Calculated properties

With rev-vdW-DF2, we obtain for AlH(N(CH3)2)/CoAl(110) (Al/Co termination) a d_min(Al–Co), adsorbate Al to surface Co of 2.32 angstrom, a minimum Al-Al bond length between adsorbate and surface of 2.78 angstrom, a d_min(H–Co), adsorbate H to surface Co of 1.54 angstrom, a r(Al–N) within the adsorbate of 1.78 angstrom, a r(C–N) within the adsorbate of 1.45 angstrom and a r(Al–H) within the adsorbate of 1.96 angstrom.